TiNi2Ga (space group P4/mmm) by vdW-DF2 -> DOS near E$_F$ (about ±0.4 eV) 0.828 states/eV per atom
Na$_2$MoWIn$_4$F$_{12}$ (space group I4/mmm) by N12 (remark: doubtful: a missing or small moment may come from starting with too little spin, or none) -> DOS near E$_F$ (about ±0.4 eV) 0.693 states/eV per atom, maximum atom-resolved spin moment 0.001 Bohr magnetons
rubidium palladium fluoride (RbPd$_2$F$_5$) (space group Imma) by r²SCAN+SOC -> DOS near E$_F$ (about ±0.4 eV) 0.519 states/eV per atom
Ca5Pd2Ge (space group Fmmm), neutral Ca vacancy (site 1 of 3), 32-atom cell by r²SCAN+SOC -> DOS near E$_F$ (about ±0.4 eV) 0.459 states/eV per atom
Si$_4$C (space group Imm2) by DFT (PBEsol) -> DOS near E$_F$ (about ±0.4 eV) 0.095 states/eV per atom
Mg2Pt9Ag (space group P4/mmm), Cu substituting for Mg, 1 in 4 by vdW-DF-C09 -> DOS near E$_F$ (about ±0.4 eV) 0.815 states/eV per atom
CaPdAu intermetallic (space group C2/m), $\mathrm{Cd_{Au}}$, 1 in 12 by r2SCAN meta-GGA -> DOS near E$_F$ (about ±0.4 eV) 0.345 states/eV per atom
Sc$_5$Si$_2$Sb (space group Fmmm) by r²SCAN+SOC -> DOS near E$_F$ (about ±0.4 eV) 1.100 states/eV per atom